At the r2SCAN+U level, KMo2(PO4)3 (Pbcn) (remark: the magnetic order is undecided) shows a magnetic moment of 0.00 μB per atom.

According to HSE06 hybrid DFT, Tl$_3$NbO$_4$ (Pmn2$_1$) has a volume of 22.9 Å³ per atom.

According to r2SCAN+rVV10, Mg$_2$RhAuSb$_2$ (I$\bar{4}$2d) has a shear modulus of 34 GPa and a Young's modulus of 91 GPa.

According to r2SCAN+rVV10, Sc4AsSe3 (I4/mmm) has a density of 5.05 g/cm³, an energy above competing phases of 11 meV/atom, a cohesive energy of 5.32 eV/atom and a states at Fermi level of 0.45 per eV per atom.

At the r2SCAN meta-GGA level, LiSr$_5$GdMg$_5$O$_{12}$ (P2$_1$) shows a bulk modulus of 106 GPa.

According to r2SCAN+rVV10, Rb$_3$Zr$_2$I$_7$ (Amm2) has a volume of 42.5 Å³ per atom.

At the TASK level, BaLaMgWO$_5$N (P1) shows a calculated excess of the least direct gap over the band gap in TASK of 0.20 eV.

At the r2SCAN meta-GGA level, the (116) face of IrGe$_2$ (I4$_1$/acd) shows a surface energy of 1.12 J/m².

At the r2SCAN+rVV10 level, the (210) face of Be$_5$Sb$_2$Te$_4$ (Pnma) shows a surface energy of 0.68 J/m².

At the r2SCAN meta-GGA level, the (071) surface of HfZnGa5P7 (C222) shows a surface energy of 0.95 J/m².

At the HSE06 hybrid DFT level, tribarium tungstate (Fm$\bar{3}$m) shows a calculated band gap of 4.11 eV.

According to DFT-LDA, Li$_2$PrAlO$_4$ (I$\bar{4}$2m) has a bulk modulus of 141 GPa.

At the r2SCAN+D4 level, Sc2TaS6 (R-3) shows a formation energy of -1.55 eV per atom.

According to r2SCAN+rVV10, MgSn$_2$F$_{10}$·2H$_2$O (P$\bar{1}$) has a shear modulus of 20 GPa and a Young's modulus of 47 GPa.

At the r2SCAN+rVV10 level, TlGaI$_4$ (P2$_1$/c) shows a bulk modulus of 11 GPa.

According to r2SCAN meta-GGA, the (10$\bar{1}$) face of KHg$_4$InGa$_4$Se$_6$S$_6$ (P1) has a surface energy of 0.37 J/m².

According to r2SCAN+rVV10, the (001) face of Li$_2$BaBi$_4$O$_{12}$ (C2/m) has a semilocal ionisation energy of 7.39 eV and a semilocal electron affinity of 5.71 eV.

At the r2SCAN+rVV10 level, Ba$_5$B$_{18}$ (P4/mmm) shows a bulk modulus of 65 GPa.

According to r2SCAN meta-GGA, HfZr$_2$Si$_2$ (P4/mbm) has a volume of 18.5 Å³ per atom.

At the r2SCAN meta-GGA level, the (0001) face of Mn$_3$Fe$_9$Sn$_8$ (R$\bar{3}$m) shows a surface energy of 0.91 J/m².

At the RPBE level, the (0001) face of TaPd$_8$Cu$_6$ (P$\bar{3}$1m) (slab: large) shows an adsorption energy of O by RPBE of 1.78 eV, an adsorption energy of OH by RPBE of 1.10 eV and an adsorption energy of O less that of OH by RPBE of 0.69 eV.

At the r2SCAN meta-GGA level, Nb$_6$AlPb (P4/nmm) shows a formation energy of -0.04 eV per atom.

According to r2SCAN+rVV10, the (11-20) surface of Mg5TeSe3S (R3m) has a surface energy of 0.87 J/m².

According to HSE06 hybrid DFT, aluminium tetraoxycarbide (Cc) has a calculated least direct gap of 5.07 eV.

At the r2SCAN meta-GGA level, Li3TaO4 (P2/c) shows a shear modulus of 64 GPa and a Young's modulus of 158 GPa.

According to r2SCAN meta-GGA, the (211) surface of Zn4In6Se13 (I-43m) (remark: perhaps lowered by a distortion) has a surface energy of 0.18 J/m².

According to rev-vdW-DF2, TiMoSe (P4/nmm) has a formation energy of -0.72 eV per atom.

At the r2SCAN meta-GGA level, Ti6Al2Sn2N3 (R-3m) shows a density of 5.49 g/cm³, an energy above competing phases of 63 meV/atom, a cohesive energy of 5.42 eV/atom and a states at Fermi level of 0.52 per eV per atom.

According to r2SCAN meta-GGA, KBiSi$_2$O$_4$ (P$\bar{3}$m1) has a volume of 20.0 Å³ per atom.

According to HSE06 hybrid DFT, lanthanum gallium garnet (Ia$\bar{3}$d) has a calculated least direct gap of 4.77 eV and a calculated band gap with spin-orbit coupling of 4.76 eV.

At the r2SCAN meta-GGA level, Ti$_3$NbN$_4$ (Pm$\bar{3}$m) shows an elongation of the equilibrium shape of 1, a flatness of the equilibrium shape of 1, a share of the equilibrium shape on its main form of face of 100 %, a mean surface energy of the equilibrium shape of 1.49 J/m² and a formation energy of a 5 nm particle of -1.603 eV per atom.

According to r2SCANh, Cd2Zn2PSe2Br (P2221) has a calculated least direct gap of 2.02 eV, a density of 5.01 g/cm³ and an energy above competing phases of 31 meV/atom.